single Zn atom on a suspended 1T-PtSe₂ monolayer containing a single Pt vacancy, where it lands from above, in a periodic sheet of 47 atoms by HSE06+rVV10 on r2SCAN+rVV10 geometries → HOMO energy relative to the vacuum level on the atom's side -5.28 eV, lowest unoccupied level relative to vacuum on the atom side -4.35 eV
reaction 5 AlH3(N(CH3)3)(g) + Ni(CH2CHCH2)2(g) → NiAl3(s) + 2 AlH2(CH2CHCH2)(g) + 5 N(CH3)3(g) + 11/2 H2(g) by RPBE//rev-vdW-DF2 (remark: this method missed its lab check, putting depositions too far uphill) → electronic contribution to the reaction energy -1.67 eV, ΔG_rxn (200 °C, each gas at 1 bar) -5.99 eV, ΔG_rxn (300 °C, each gas at 1 bar) -6.82 eV, ΔG_rxn (400 °C, each gas at 1 bar) -7.65 eV
amorphous InZnO_x (In/Zn = 5/1), O atom (bonded to 4 In; 3.10 Å from the defect) at an O vacancy (charge 0; the missing O was bonded to 3 In; nearest metals In at 1.7 Å, In at 1.8 Å, In at 2.1 Å, In at 3.5 Å and In at 3.8 Å) by DFT (r2SCAN) (remark: not checked against measurements; a learned potential made the glass; it may ionize in a larger cell; with the core hole its sign may differ) → initial-state oxygen 1s core-electron binding energy minus its mean value in the film without defects -0.24 eV, initial-state O 1s core-level binding energy shift relative to the same atom in the defect-free structure 0.07 eV
4H-SiC (space group P63mc), Cl on C's site next to Ti on Si's site, 4H polytype, charge 0, spin 1/2, on the quasi-cubic site of C and the quasi-cubic site of Si, about Cs symmetry, nucleus: C with 3 Si at 1.83 to 1.84 Å and 1 Ti at 2.03 Å, 2.03 Å from the atom with the most spin, mean of 2 alike by hybrid DFT (HSE06) (remark: the ground state is unsure) → isotropic ¹³C hyperfine coupling constant -8.49 MHz, ¹³C anisotropic hyperfine parameter b (A∥ = a + 2b) 2.35 MHz, Voronoi atomic spin population ρ 0.025 electrons, s-orbital spin population in the atom's PAW sphere -0.001 electrons, p-projected spin magnetization within the atom's PAW sphere 0.003 electrons